Computed values

r2SCAN gives AgSc6Te2 (Pnma) a 3d orbital population per Sc atom (occupied states) of 1.9, a band center ε_3d − EF of occupied Sc states of -1.36 eV, a 4d orbital population per Ag atom (occupied states) of 9.7, a band center ε_4d − EF of occupied Ag states of -5.47 eV, a 5s orbital population per Te atom (occupied states) of 1.7 and a band center ε_5s − EF of occupied Te states of -12.62 eV.

r2SCAN gives TaV2Co5 (I4/mmm) a 5d orbital population per Ta atom (occupied states) of 4.2, a band center ε_5d − EF of occupied Ta states of -3.04 eV, a 3d orbital population per V atom (occupied states) of 4.0, a band center ε_3d − EF of occupied V states of -1.97 eV, a 3d orbital population per Co atom (occupied states) of 7.7 and a band center ε_3d − EF of occupied Co states of -2.59 eV.